First-principles data

With r²SCAN+rVV10, we obtain for the reaction O-H* + AlMe2(OiPr) → O-AlMe2* + iPrOH (AlMe2(OiPr) = isopropoxodimethylaluminium) at a full inhibitor layer of (dimethylamino)trimethylsilane (bound by SiMe3(NMe2) + H* → SiC3H9* + C2H7N; 2.8 per nm²) on amorphous SiO₂ with 4.1×10¹⁴ OH/cm² (1.45 nm² supercell) (remark: one patch of a glass that a learned potential made; the slab has a lower form) a shorter forming-or-breaking H-O distance at the TS of 1.17 angstrom, a larger reactive H-O separation at the transition state of 1.24 angstrom, a shorter forming-or-breaking Al-O distance at the TS of 1.86 angstrom and a larger reactive Al-O separation at the transition state of 2.30 angstrom.